DFT results

formula  symmetry  system  theory  remark  mean nearest-neighbour distance [Å]  z_max − z_min of the slab's atomic positions [Å]  shortest interatomic distance [Å]
ordered Hf0.5Ti0.5NiSi  Pmn21, #31  (100) slab, 5.5 Å film  r²SCAN  -  2.381  4.041  2.239
Sb4Te3  R-3m, #166  (11-20) slab, 4.3 Å film  r²SCAN  -  2.859  2.389  2.806
HfCoSi  P4/nmm  (100) surface, 11.1 Å film  r²SCAN  -  2.406  9.514  2.243
ZrMoN2  Pnma, #62  (010) slab, 4.5 Å film  r²SCAN  -  2.032  3.031  1.986
Sc5Ni4Zn  P4/mmm, #123  (110) slab, 4.5 Å film  r²SCAN  -  2.497  2.458  2.456
TiIrZn2  F-43m, #216  (110) slab, 6.5 Å film  r²SCAN  -  2.546  4.947  2.485
Tl2ReCl2Br4  C2/m, #12  (001) slab, 5.9 Å film  HSE  not the ground state  2.617  2.946  2.353
Si2CSn  Fmm2  (100) surface, 12.8 Å film  r²SCAN  -  1.955  11.68  1.787